Calculated properties

Q: What does PBEsol give for ZnSnF6 (R-3) (+1.5% biaxial strain in the (0001) plane)?
A: The energy relative to the unstrained cell is 0.441 meV/atom and the mean in-plane stress, positive in tension is 0.346 GPa.